Calculated properties

r2SCAN run on cubic LiPtAl2(111) surface (Fm-3m) finished: WF = 3.34 eV
PBEsol+DMFT at 600 K with a fixed double counting run on monoclinic FeV2S4 (C2/m) finished: magnetic-ion PDOS normalized to the total DOS at the poorer DMFT gap edge (0 when the gap is absent or determined by a wide band) = 0.00 %
r2SCAN run on BaMg2O3 (P-3m1) finished: cell volume per atom = 12.7 Å³/atom
HSE06 run on trigonal Mg2Ga2Te5 (P-3m1) finished: calculated band gap E_g = 0.69 eV
derived from the RPA on the volume (on r2SCAN's orbitals) run on Th4P3S (R-3m) finished: thorium mass per unit volume (RPA) = 7.94 g/cm3
r2SCAN+rVV10 run on orthorhombic Sr(OH)2·H2O (Pmc21) finished: crystallographic density D_x = 3.16 g/cm3, decomposition energy ΔE_d (compound minus competing phases) = -10 meV per atom, cohesive energy E_c = 4.16 eV per atom
r2SCAN run on cubic ScTe (Fm-3m) finished: crystallographic density D_x = 5.61 g/cm3, decomposition energy ΔE_d (compound minus competing phases) = 77 meV per atom, Fermi-level density of states = 0.74 per eV per atom; vs lab value: ScTe (hexagonal, P63/mmc): density = 5.65 g/cm³ (298 K)
r2SCAN run on orthorhombic Mg2Co5B4 (Fmmm) finished: B_0 = 182 GPa
r2SCAN run on hexagonal ThMnCo4 (P-6m2) finished: magnetic moment = 1.50 Bohr magnetons per atom
r2SCAN run on orthorhombic Ni3Cu2Ga (Cmmm) finished: B_0 = 191 GPa
r2SCAN run on tetragonal CaMgSn2O6 (P4/mmm) finished: magnetic moment = 0.00 Bohr magnetons per atom
AFQMC on cohesion (against r2SCAN) run on B1 ZnO finished: AFQMC correction to E_coh = 0.05 eV per atom